We ran rev-vdW-DF2 on HfTiS2Se2 (space group Pm, no. 6) (remark: doubtful) and found that its electronic density of states near the Fermi level (within about 0.2 eV) is 0.087 states/eV per atom.